Computed values

With PBEsol ΔSCF on HSE06+D3(BJ) geometries, we obtain for an S atom (bonded to 3 W at 2.36 to 2.38 Å; 3.2 Å from the defect's centre; 1.4 Å into the monolayer WS2 from the other interface) at an S vacancy (charge -1; spin moment 1 μB; 1.5 Å into the monolayer WS2 from the interface) in a stack of amorphous HfO2 on monolayer WS2 (remark: atoms' shifts narrowly missed their lab check; one small model of the interface) an initial-state component of the S 2p CLS vs. the same atom in the defect-free cell of -0.60 eV and a S 2p chemical shift due to final-state effects, relative to the same atom in the defect-free system of 0.08 eV.